First-principles data

[r2SCAN meta-GGA] amorphous In-Ga-Zn oxide (In:Ga:Zn = 5:1:3), Zn atom (bonded to 4 O at 1.94 to 2.04 Å), defect-free, quenched sample 6 (remark: such values missed their lab check; a learned potential made the glass): ⁶⁷Zn quadrupole coupling constant (C_Q) = 18.5 MHz, electric field gradient asymmetry parameter = 0.41